* Ba2ZnSn (space group Imm2): DFT-LDA (remark: doubtful) density of states N(E) averaged over approximately E_F ± 0.2 eV 0.832 states/eV per atom
* SnZn₄Au₅ (space group P4/mmm, No. 123): LAK (remark: doubtful) density of states N(E) averaged over approximately E_F ± 0.2 eV 0.257 states/eV per atom
* AuV₂Ta₆ (space group Immm, No. 71): hybrid DFT (HSE06) density of states N(E) averaged over approximately E_F ± 0.2 eV 0.689 states/eV per atom
* La6Al2NO (space group Fm-3m), -1% biaxial strain in the (110) plane: M11-L (remark: doubtful) density of states N(E) averaged over approximately E_F ± 0.2 eV 0.473 states/eV per atom